Computed values

[PBEsol on r2SCAN geometries] (2×1)-reconstructed silicon (100) surface with one bromine atom bonded to each dimer atom, one impact of a neutral 35 eV Ar atom, incident along the normal, aimed at a point 0.1 Å from the highest Si atom, on a line that passes 0.77 Å from Br 2.1 Å above the top and 0.10 Å from Si at the top, slab at 0 K (remark: not checked against measurements; a longer run might end differently; one trajectory, not a mean): post-impact energy of the relaxed slab and all species leaving it, kinetic energy excluded, with respect to the original slab and the isolated projectile = 1.97 eV
[RPBE on r2SCAN geometries] adsorbate-free monoclinic HfO2(-111), one impact of a neutral 5 eV O atom, incident along the normal, on a line that passes 0.80 Å from O 1.2 Å below the top and 1.59 Å from Hf 1.2 Å below the top, slab at 0 K (remark: not checked against measurements; one trajectory, not a mean): lasting energy change (of the relaxed slab holding the O and whatever left it, at rest, over the untouched slab and the free projectile) = -2.07 eV